Ir_i in amorphous Ta₂O₅, Fermi level at mid-gap / HSE06 on r²SCAN geometries (remark: not checked against measurements; a learned potential made the glass) / energetically favoured charge state 3 e
uncovered (0001) face of ruthenium, band of the rock of CH3 bonded to Pt (6 modes per cell) at the reacting site after the step Pt(MeCp)Me3 → C9H15Pt* + H* (Pt(MeCp)Me3 dissociates at a C-H bond of the ring's methyl), 1.0 nm² cell / rev-vdW-DF2 (remark: not checked against measurements; the product may have lower forms) / per-cell infrared absorption intensity for light polarized normal to the surface 9.8 km/mol
A-type lanthanum oxide, Zr-F pair (Zr(La)–F(O)), charge -1, spin 1/2, on the O site with 6 La at a mean 2.73 Å, about C1 symmetry, nucleus: La with 7 O at 2.31 to 2.78 Å, 6.68 Å from the atom with the most spin / r²SCAN on HSE06 geometries (remark: the cell is far too small for this state; the isotropic part lacks core polarization) / isotropic HFCC for lanthanum-139 18.8 MHz / anisotropic ¹³⁹La hyperfine coupling constant b (A∥ = a + 2b) -0.34 MHz
Mo/Si-terminated tetragonal MoSi₂(110) with one Mo atom at 0.1 Å depth replaced by Pd / rev-vdW-DF2 (remark: this method missed its lab check on pure metals) / formation energy of substitutional Pd on the Mo site (referenced to the elemental solids) -0.95 eV / ΔE_seg (this site minus the equivalent site at 4.6 Å depth) -2.94 eV
Si-N bond breaking by H₂PO₄⁻(aq) in SiCN modeled as a Si(CH₂SiH₃)(OH)₂-NHSiH₃ cluster, 3 further explicit waters, etchant at 1 mol/L, associative path / B3LYP-D4/C-PCM (remark: this method missed its lab check; ωB97M-V's Si-N barriers are far below those from measured etch rates) / increase in Gibbs energy at 25 °C across the pair of points setting the barrier in ωB97M-V 55.1 kJ mol⁻¹
H-covered Ge(001)-2×1, reaction Ge2H6(g) + H* → GeH3* + GeH4(g) (exchange with a surface group; the molecule's Ge atom gives one of its own H atoms to the leaving group, and takes the surface's) at a surface Sn atom next to Ge, 2.56 nm² cell / r²SCAN+rVV10 (remark: not checked against measurements; a lower path may exist) / activation barrier from the adsorbed state 1.61 eV / energy of the transition state above the separated reactants 1.26 eV / maximum uphill energy along the full pathway through desorption, from any state to any later one 1.61 eV
copper (Cu) (Fm-3m), Sb impurity on the (111) surface, unreconstructed, with the B step (close-packed, with a triangular microfacet), on the vicinal (332) surface with terraces 11.7 Å wide, one Sb per 7.6 Å of step, with Sb attached to the step as an adatom / PBEsol / z − z(unrelaxed step edge) 0.09 Å / lateral distance from the unrelaxed step edge (positive towards the lower terrace) 2.19 Å / nearest Sb–Cu separation 2.60 Å
rearranged form of bare C54-TiSi2(001), after adsorbing 0.6 F per nm², reaction 1/2 F2(g) → F(surface), 1.57 nm² cell / rev-vdW-DF2//r²SCAN+rVV10 (remark: not checked against measurements; a rebuilt layer, which a real surface needn't reach) / cumulative average reaction energy up to this coverage, starting from zero -4.41 eV
amorphous indium gallium oxide with an atomic In:Ga ratio of 2:1, O atom (bonded to 2 In and 1 Ga; 2.82 Å from the defect) at an O vacancy holding one H (charge +1; as H on metal; the missing O was bonded to 2 In and 1 Ga; nearest metals Ga at 1.9 Å, In at 2.1 Å, In at 2.4 Å, Ga at 3.0 Å and In at 3.1 Å) / r²SCAN (remark: not checked against measurements; a learned potential made the glass; without the cell's charged background, about 0.2 eV higher per unit of positive charge; with the core hole its sign may differ) / initial-state O 1s core-level binding energy shift relative to the O average in the defect-free film 0.42 eV / O 1s binding energy shift in the initial-state approximation, relative to the same atom without the defect 0.38 eV
bilayer of GaSe-type Ga2SSe (Se-Ga-Ga-S from the bottom) on PtSe2 in AbC AbbA stacking, sites lettered from the bottom, anions in capitals, strained to a common lattice / optB86b-vdW (remark: not checked against measurements; sensitive to the choice of valence shells) / interlayer distance between facing atomic planes 3.050 Å
AlI₃* → AlI₂* + I* on NiAl(110) (Al/Ni-terminated) with 3.0 nm⁻² of preadsorbed N,N'-dimethylacetamidinate, 1.64 nm² cell, Me-amd: N,N'-dimethylacetamidinate / rev-vdW-DF2 (remark: this method missed its lab check on clean surfaces' barriers; any barrier to entering the layer is left out; no saddle, as the path falls straight to the products) / highest energy on the proposed pathway, relative to the vapour-phase reactant -0.41 eV
bare Rh(111), band of the antisymmetric Ti-Cl stretch of Cl bonded to Rh and Ti (one mode per cell) at the reacting site before the step TiCl3* → TiCl2* + Cl* (earlier: TiCl4 dissociates at its bond to Cl), 1.0 nm² cell / r²SCAN+rVV10 (remark: not checked against measurements) / per-cell infrared absorption intensity for light polarized normal to the surface 0.0 km/mol
the aqueous cleavage of the Si-Si bond of SiF3-Si(SiH3)(GeH3)2 (a cluster model of SiGe) by HF, 3 further explicit waters, etchant at 1 mol/L, associative path / LC-ωPBE-D3(BJ)/SMD//B3LYP-D4 (remark: this method missed its lab check) / ΔG(separated reactants → reactant complex) at 25 °C 29.8 kJ mol⁻¹ / G_rel of the 1st intermediate (adduct, T = 25 °C, referenced to separated reactants) 7.7 kJ mol⁻¹ / relative Gibbs energy of TS2 (Si-Si cleavage, 25 °C, separated reactants = 0) 104.8 kJ mol⁻¹ / Gibbs energy of the 2nd intermediate with respect to the infinitely separated reactants at 25 °C (bond ruptured, new group attached to the centre) 97.1 kJ mol⁻¹ / ΔG‡ of TS3 for Si–O formation with H transfer at 25 °C, measured from the separated reactants 95.2 kJ mol⁻¹ / G_rel of the product complex (25 °C, reference: infinitely separated reactants) -73.3 kJ mol⁻¹
initially bare rutile SnO2(110), after replacing 0.8 O per nm² by S, reaction O(surface) + H2S(g) → S(surface) + H2O(g), 1.29 nm² cell / RPBE//r²SCAN+rVV10 (remark: not checked against measurements; sensitive to the slab's thickness) / cumulative average reaction energy up to this coverage, starting from zero -0.53 eV
gas-phase dissociation Ta(NEt)F3 → Ta(NEt)F2 + F / CCSD(T)//ωB97X-D3(BJ) (remark: not checked against measurements) / 0 K bond dissociation energy 6.47 eV
surface reaction CH₃C(CH₂)N* → CH₂C(CH₂)N* + H* over η2-CuAl(001) (Al/Cu termination, b < c < a setting) / RPBE//rev-vdW-DF2 (remark: the barrier may be too low, as DFT didn't follow the whole path) / transition-state energy relative to the adsorbed reactant 1.23 eV
gas-phase dissociative ionization e⁻ + Hf(NMe2)3(OH) → Hf(NMe2)2(OH) + NMe2⁺ (rearranged) + 2 e⁻ / ωB97M-V//ωB97X-D3(BJ) (remark: not checked against measurements) / reaction threshold energy from thermochemistry at 0 K 9.87 eV
intermediate 2 of the aqueous Ge(OH)-OGeOH + HCl reaction (Ge-O bond breaking, cluster model of GeO), 3 further explicit waters, etchant at 1 mol/L, its parts already together, associative path; at this point: adduct / B3LYP-D4/C-PCM / Ge–O distance to the leaving group 1.861 Å
rhenium (Re) (P6₃/mmc), F–vacancy complex, F next to 3 Re, including the vacancy's formation, F taken from HF with release of H2 / r²SCAN (remark: not checked against measurements) / dissolution energy neglecting zero-point vibrations 4.28 eV / ZPE-corrected solution energy 4.23 eV
amorphous InGaZnO4 (cooled at 3 K/ps), O atom (bonded to 2 Ga and 2 Zn; 3.67 Å from the defect) at interstitial H (charge +1; as a hydroxyl; nearest metals Ga at 2.4 Å, Zn at 2.5 Å, In at 2.9 Å, Zn at 3.0 Å and Ga at 3.3 Å) / r²SCAN (remark: such values missed their lab check; a learned potential made the glass; the sign means little, as η is near 1) / C_Q(¹⁷O) 3.26 MHz / electric field gradient asymmetry parameter 0.93
transition state for the gas-phase ligand-exchange reaction SnH₂(CH₃)₂ + SiH₄ → SnH₃(CH₃) + SiH₃CH₃, singlet path / ωB97X-D3(BJ) / imag. freq. (abs. value) 492 cm⁻¹ / internuclear distance R(Sn–Si) of the additional bond between the two reactant fragments 2.87 Å / Mayer bond order of the extra tin–silicon bond connecting the two reactant fragments 0.31 / net Hirshfeld charge on the first reactant moiety 0.09 e
corundum (alumina), Si-Mg pair (Si(Al)–Mg(Al)), charge +1, spin 1/2, about C1 symmetry, nucleus: Al with 6 O at 1.85 to 1.95 Å, 1.94 Å from the atom with the most spin / r²SCAN on HSE06 geometries / ²⁷Al nuclear quadrupole coupling constant (NQCC) 3.49 MHz / N↑ − N↓ in the atom's Voronoi cell -0.005 electrons
amorphous gallium zinc oxide with an atomic Ga:Zn ratio of 1:2, O atom (of a hydroxyl; neighbours Zn at 2.00 Å (which has 4 O), Zn at 2.05 Å (4 O), Zn at 2.34 Å (5 O); H at 0.981 Å; 0.98 Å from the defect) at interstitial H (charge +1; as a hydroxyl; nearest metals Zn at 2.3 Å, Zn at 2.4 Å, Ga at 2.6 Å, Zn at 2.7 Å and Zn at 3.1 Å), 1 eV broadening, energy scale calibrated to ZnO's measured peak / r²SCAN with half a core hole (remark: such values missed their lab check; a learned potential made the glass; includes a lasting rearrangement of the glass) / O K-edge absorption threshold (taken at a cross-section of 0.25 Mb) 533.62 eV / O K-edge XAS centroid (528–548 eV) 540.06 eV / X-ray absorption peak energy E_p (O K edge, 1st of 2 peaks) 539.9 eV / hν at the 2nd of 2 O K-edge absorption maxima 546.9 eV
c-SrTiO₃:La (Pm-3m) with La_Sr on 12.5% of Sr sites, 2.1×10²¹ cm⁻³, periodic array of neutral dopants, at the undoped r2SCAN lattice, no spin-orbit coupling / HSE06 on r²SCAN geometries (remark: not checked against measurements; forms that distort the whole host were lower) / ε_F − ε_c for the undoped host with a jellium background at matched electron concentration 0.262 eV
free-standing 2H-MoSe₂ monolayer with an adsorbed Br atom / HSE06 (remark: such sites, shapes and spins missed their lab check) / h_Br above the outer atomic plane (q = 0) 2.68 Å / Bader net charge on bromine in charge state 0 -0.30 e / M_tot (spin only, q = -1) 0.0 μ_B / distance from Br to the nearest Se atom, charge state q = -1 3.25 Å / h_Br above the outer atomic plane (q = -1) 2.66 Å / Bader net charge on bromine in charge state -1 -0.69 e
non-crystalline In–Ga–Zn oxide with [In]:[Ga]:[Zn] = 1:3:6, H atom (of a hydroxyl; nearest O at 0.977 and 2.00 Å; its O has Ga at 1.89 Å (which has 4 O), Zn at 2.10 Å (5 O), Zn at 2.21 Å (4 O)) at interstitial H (charge +1; as a hydroxyl; nearest metals Zn at 2.3 Å, Ga at 2.5 Å, Ga at 2.6 Å, Zn at 2.7 Å and Ga at 3.1 Å) / HSE06 on r²SCAN geometries (remark: such values missed their lab check, which had only other elements; a learned potential made the glass) / C_Q (e²qQ/h) of ²H 0.262 MHz / electric field gradient asymmetry parameter 0.01
MgZnO2 (Pmc21) with Ce on 12.5% of the Zn sites (2.6×10²¹ cm⁻³), ordered alloy, periodic array of neutral dopants, at the undoped r2SCAN lattice, no spin-orbit coupling / HSE06 on r²SCAN geometries (remark: not checked against measurements) / ε_F − ε_c for the undoped host with a jellium background at matched electron concentration 1.692 eV
aluminum nitride (AlN), W substituting for Al (W(Al)), charge +2, 1 unpaired electron / HSE06 (remark: from a small supercell, whose images affect the defect strongly; the force constants are rough) / on-site force constant of W along the softest direction 26.4 eV/Å² / intermediate principal value of the onsite force-constant tensor Φ_ii of the tungsten atom 36.0 eV/Å² / maximum principal value of the onsite force-constant tensor Φ_ii of the tungsten atom 39.6 eV/Å²
Q³ α-cristobalite SiO₂(101) surface (4.9 SiOH nm⁻²), band of the Si-O stretch of O bonded to Hf and Si (mixed with the Hf-O stretch of O bonded to Hf and Si; one mode per cell) at the reacting site before the step O-HfCl3* + Me2NNH2 → O-HfCl2(NHNMe2)* + HCl (earlier: HfCl4 binds at O-H and loses Cl as HCl), 1.6 nm² cell / PBEsol (remark: not checked against measurements; rough, from few k-points) / IR intensity per cell summed over both in-plane directions 240 km/mol
second transition state in the aqueous oxidation of the Si-Si bond of Si(OSiH3)(SiH3)(OH)-SiH3 (a cluster model of silicon with oxygen) by peracetic acid, 3 further explicit waters, etchant at 1 mol/L, multistep oxidation; at this point: Si-O forms, Si-Si breaks and O-O breaks / B3LYP-D4/C-PCM / distance between the central Si and the leaving Si 2.428 Å / unsigned wavenumber of the imaginary mode 437 cm⁻¹
adsorbate-free GaP(110), etch step SOCl2(g) → Cl (on 1 Ga) + SOCl (on 1 P) (SOCl2 breaking its S-Cl bond), 1.25 nm² cell / transition-state theory on r²SCAN+rVV10 (remark: not checked against measurements) / log10 of the rate coefficient in s⁻¹ for crossing the activation barrier from the adsorbed state, 25 °C 11.5 / log10 of the rate coefficient in s⁻¹ for crossing the activation barrier from the adsorbed state, 250 °C 11.9 / log10 of the rate coefficient in s⁻¹ for crossing the activation barrier from the adsorbed state, 600 °C 12.2
Ti–N hydrolysis step in wet etching of surface-oxidized titanium nitride by pure water (TiF₃-NHTi(OH)₃ cluster), 3 further explicit waters, in pure water, hydrolysis / r²SCAN-D4/SMD//B3LYP-D4 (remark: this method missed its lab check; includes the metal's uptake of water; the metal may hold too few waters; forms with a further bridge, which can be much lower, were left out) / ΔG(separated reactants → reactant complex) at 25 °C -89.2 kJ mol⁻¹ / Gibbs energy of activation Δ‡G from separated reactants (titanium–nitrogen bond cleavage, T = 25 °C) -59.3 kJ mol⁻¹ / G_rel of the product complex (25 °C, reference: infinitely separated reactants) -149.0 kJ mol⁻¹